Computed values

Compound, Space group, Theory, Remark, Result
zinc orthostannate (Zn2SnO4), #65, r²SCAN+SOC, "The undoped crystal's own electrons and holes change the coefficient by 10 μV/K or more up to 10¹⁸ per cm³ at 900 K, and the second set's often at heavier doping and lower temperature too. Those values hang on the gap, and on giving electrons and holes the same relaxation time. r2SCAN usually makes a gap too narrow. HSE06 gives these bands a gap of 2.49 eV", undoped a-axis Seebeck coefficient at 900 K -376 μV/K; Seebeck coefficient Sb of the undoped material at 900 K -722 μV/K; Seebeck tensor component Scc at 900 K without doping -708 μV/K
CuAu-type In0.5Ga0.5P, -, HSE06+SOC, -, Seebeck coefficient S of the undoped material at 900 K -494 μV/K
LaAsS, #62, HSE06+SOC, -, Seebeck tensor component Scc at 300 K without doping 25 μV/K; Seebeck tensor component Scc at 600 K without doping 27 μV/K; Seebeck tensor component Scc at 900 K without doping 22 μV/K
CdGaSbSe, #160, HSE06+SOC, -, undoped a-axis Seebeck coefficient at 600 K -132 μV/K; undoped a-axis Seebeck coefficient at 900 K -103 μV/K; Seebeck tensor component Scc at 600 K without doping -690 μV/K; Seebeck tensor component Scc at 900 K without doping -500 μV/K
YAuPb, F-43m, r²SCAN+SOC, "The undoped crystal's own electrons and holes change the coefficient by 10 μV/K or more up to 10²⁰ per cm³ at 300 K, up to 10²⁰ at 600 K and up to 10²⁰ at 900 K, and the second set's often at heavier doping and lower temperature too. Those values, of which some even have their sign reversed, hang on the overlap, and on giving electrons and holes the same relaxation time. r2SCAN can close a real gap. HSE06 gives these bands no gap", Seebeck coefficient S of the undoped material at 300 K -28 μV/K; Seebeck coefficient S of the undoped material at 600 K -38 μV/K; Seebeck coefficient S of the undoped material at 900 K -49 μV/K
thallium bismuth sulfide (TlBiS2), #166, r²SCAN+SOC, "The undoped crystal's own electrons and holes change the coefficient by 10 μV/K or more up to 10¹⁸ per cm³ at 300 K, up to 10¹⁹ at 600 K and up to 10¹⁹ at 900 K, and the second set's often at heavier doping and lower temperature too. Those values, of which some even have their sign reversed, hang on the gap, and on giving electrons and holes the same relaxation time. r2SCAN usually makes a gap too narrow. HSE06 gives these bands a gap of 0.27 eV", Seebeck coefficient S of the undoped material at 300 K -26 μV/K; Seebeck coefficient S of the undoped material at 600 K -38 μV/K; Seebeck coefficient S of the undoped material at 900 K -39 μV/K
YBiO4, #88, r²SCAN+SOC, "The undoped crystal's own electrons and holes change the coefficient by 10 μV/K or more up to 10¹⁸ per cm³ at 900 K, and the second set's often at heavier doping and lower temperature too. Those values hang on the gap, and on giving electrons and holes the same relaxation time. r2SCAN usually makes a gap too narrow. HSE06 gives these bands a gap of 2.52 eV", undoped a-axis Seebeck coefficient at 900 K -706 μV/K; Seebeck tensor component Scc at 900 K without doping -598 μV/K
TaNiTe5, #63, HSE06+SOC, -, undoped a-axis Seebeck coefficient at 300 K 2 μV/K; undoped a-axis Seebeck coefficient at 600 K 3 μV/K; undoped a-axis Seebeck coefficient at 900 K 5 μV/K; Seebeck coefficient Sb of the undoped material at 300 K 14 μV/K; Seebeck coefficient Sb of the undoped material at 600 K 22 μV/K; Seebeck coefficient Sb of the undoped material at 900 K 28 μV/K
Bi3AsS3, #11, HSE06+SOC, -, Seebeck coefficient S of the undoped material at 300 K 29 μV/K; Seebeck coefficient S of the undoped material at 600 K 27 μV/K; Seebeck coefficient S of the undoped material at 900 K 10 μV/K
Cu2CdSnTe2Se2, Fmm2, r²SCAN+SOC, "The undoped crystal's own electrons and holes change the coefficient by 10 μV/K or more up to 10¹⁹ per cm³ at 300 K, up to 10²⁰ at 600 K and up to 10²⁰ at 900 K, and the second set's often at heavier doping and lower temperature too. Those values, of which some even have their sign reversed, hang on the overlap, and on giving electrons and holes the same relaxation time. r2SCAN can close a real gap. HSE06 gives these bands a gap of 0.39 eV", Seebeck coefficient S of the undoped material at 300 K -18 μV/K; Seebeck coefficient S of the undoped material at 600 K -35 μV/K; Seebeck coefficient S of the undoped material at 900 K -33 μV/K
1T-PtS2, P-3m1, r²SCAN+SOC, "The undoped crystal's own electrons and holes change the coefficient by 10 μV/K or more up to 10¹⁸ per cm³ at 600 K and up to 10¹⁹ at 900 K, and the second set's often at heavier doping and lower temperature too. Those values, of which some even have their sign reversed, hang on the gap, and on giving electrons and holes the same relaxation time. r2SCAN usually makes a gap too narrow. HSE06 gives these bands a gap of 1.29 eV", undoped a-axis Seebeck coefficient at 600 K -253 μV/K; undoped a-axis Seebeck coefficient at 900 K -152 μV/K; Seebeck tensor component Scc at 600 K without doping -270 μV/K; Seebeck tensor component Scc at 900 K without doping -225 μV/K
SiAsTe3, #148, r²SCAN+SOC, "The undoped crystal's own electrons and holes change the coefficient by 10 μV/K or more up to 10¹⁸ per cm³ at 600 K and up to 10¹⁹ at 900 K, and the second set's often at heavier doping and lower temperature too. Those values hang on the gap, and on giving electrons and holes the same relaxation time. r2SCAN usually makes a gap too narrow. HSE06 gives these bands a gap of 0.89 eV", Seebeck coefficient S of the undoped material at 600 K -249 μV/K; Seebeck coefficient S of the undoped material at 900 K -81 μV/K